| crystal | symmetry | functional | remark | result |
|---|---|---|---|---|
| CsPbTlCl6 | P312 | HSE06 | - | theoretical bandgap energy 3.0 eV |
| tetragonal PdAg₃ | No. 139 | LDA | doubtful | mean magnitude of the group velocity on the Fermi surface 10.41 10⁵ m/s |
| rhombohedral SrReF₆ | No. 148 | optB88-vdW | - | largest atomic spin magnetic moment 2.490 Bohr magnetons |
| cubic Ca₂AgSn | No. 225 | r2SCAN | - | atomic volume 27 Å³ per atom |